When orthorhombic C3OsSc3 (space group Cmcm) is calculated with r²SCAN, the NN Os–C separation is 1.90 Å and the NN Sc–C separation is 2.21 Å.
We ran r²SCAN on Ti2OsPdSb2 (space group I-42d) and found that its occupation n_5s per Sb atom is 1.5, its antimony 5s band centre (filled states only, valence band top at zero) is -10.07 eV, its occupation n_5p per Sb atom is 3.7 and its antimony 5p band centre (filled states only, valence band top at zero) is -3.55 eV.